## O-vacancy defect in a sandwich of Pt(111), amorphous HfO2 and Pt(111), 5.6 Å from the electrode's outer plane at interface 1, in the amorphous HfO2, at a site bonded to 3 Hf, 9.9×10¹³ per cm²
r2SCAN results
remark: one site in one model; only metastable here; includes a wider rearrangement of the stack; a lone defect's would differ; not checked against measurements
formation energy at the electrode's Fermi level (against O2 molecules): 3.29 eV
scavenging energy to move this site's O into the electrode (negative if favourable) (between the electrode's inner atoms): 4.31 eV

## N on the O site of an amorphous Al2O3 film stacked between W(110) electrodes, 1.4 Å from the electrode's outer plane at interface 1, at a site bonded to 1 Al + 3 W, 8.8×10¹³ per cm²
r2SCAN results
remark: one site in one model; not checked against measurements
formation energy at the electrode's Fermi level (against N2 molecules and O2 molecules): 2.11 eV

## interstitial N in a stack of amorphous SiO2 between Ru(0001) electrodes with 1.1 more O per nm², 1.0 Å from the electrode's outer plane at interface 1, 10.5×10¹³ per cm²
LAK results
remark: one site in one model; not checked against measurements
formation energy at the electrode's Fermi level (against N2 molecules): -1.16 eV

## Al-for-Hf substitution in a monoclinic HfO2(001) stack with Ti3AlC(001) electrodes on both sides, 8.5 Å from the electrode's outer plane at interface 2, in the monoclinic HfO2, at a site bonded to 7 O, 7.5×10¹³ per cm²
r2SCAN results
remark: one site in one model; not checked against measurements
formation energy at the electrode's Fermi level (against fcc Al and hcp Hf): 1.71 eV

## N on O's site in a stack of amorphous HfO2 between TiN(001) electrodes with 5.2 more O per nm², 9.5 Å from the electrode's outer plane at interface 1, in the amorphous HfO2, at a site bonded to 4 Hf, 8.6×10¹³ per cm²
r2SCAN results
remark: one site in one model; includes a wider rearrangement of the stack; not checked against measurements
formation energy at the electrode's Fermi level (against N2 molecules and O2 molecules): 4.45 eV

## interstitial H in the stack W(110)/amorphous HfO2/W(110), with 6.2 additional O/nm², 3.8 Å inside the electrode from interface 1, 8.8×10¹³ per cm²
HSE06 results
remark: one site in one model; not checked against measurements
formation energy at the electrode's Fermi level (against H2 molecules): 0.74 eV

## a W vacancy in a stack of orthorhombic Hf0.5Zr0.5O2 between W(001) electrodes with 6.0 more O per nm², in the electrode's outer plane at interface 1, at a site bonded to 2 O + 6 W, 7.5×10¹³ per cm²
r2SCAN results
remark: one site in one model; includes another atom's leaving its site; includes a wider rearrangement of the stack; not checked against measurements
formation energy at the electrode's Fermi level (against bcc W): 1.23 eV

## La on Ti's site in a stack of orthorhombic Hf0.5Zr0.5O2 between TiN(111) electrodes with 5.6 more O per nm², in the electrode's outer plane at interface 1, at a site bonded to 3 N + 3 O, 6.3×10¹³ per cm²
HSE06 results
remark: one site in one model; run without spin; a hybrid's energy for a metal is a doubtful reference; not checked against measurements
formation energy at the electrode's Fermi level (against double hcp La and hcp Ti): 2.29 eV

## interstitial H in a heterostructure of monoclinic HfO2(010) between Mo(110) electrodes, 1.2 Å from the electrode's outer plane at interface 1, 9.4×10¹³ per cm²
LAK results
remark: one site in one model; not checked against measurements
formation energy at the electrode's Fermi level (against H2 molecules): -0.56 eV

## interstitial oxygen in an a-HfO2 stack contacted on both sides by TaN(001) electrodes, 1.9 Å from the electrode's outer plane at interface 2, 8.0×10¹³ per cm²
r2SCAN results
remark: one site in one model; includes a wider rearrangement of the stack; not checked against measurements
formation energy at the electrode's Fermi level (against O2 molecules): -4.21 eV

## TiN(001)/m-ZrO2(010)/TiN(001) stack with 5.5 excess O nm⁻² and an interstitial C, 1.3 Å from the electrode's outer plane at interface 1, 9.2×10¹³ per cm²
r2SCAN results
remark: one site in one model; not checked against measurements
formation energy at the electrode's Fermi level (against graphite): 2.52 eV

## interstitial Cl in the stack Mo(110)/amorphous Al2O3/Mo(110), with 6.2 additional O/nm², 2.2 Å from the electrode's outer plane at interface 1, 8.9×10¹³ per cm²
r2SCAN results
remark: one site in one model; includes another atom's leaving its site; not checked against measurements
formation energy at the electrode's Fermi level (against Cl2 molecules): -1.34 eV